We ran rev-vdW-DF2 on the reaction Ru(dmbd)(CO)3* + O* → Ru(CH3C(CH)C(CH2)CH3)(CO)3* + OH* on Ru(10-11) (dmbd: 2,3-dimethylbutadiene) (remark: this method missed its lab check) and found that its activation energy E_a (reference: reactants adsorbed separately) is 1.61 eV. We ran optB88-vdW//rev-vdW-DF2 on the reaction C2H2* + O* → CHC* + OH* on Mo(110) (remark: the same calculation in rev-vdW-DF2 missed its lab check) and found that its activation energy E_a (reference: reactants adsorbed separately) is 1.82 eV.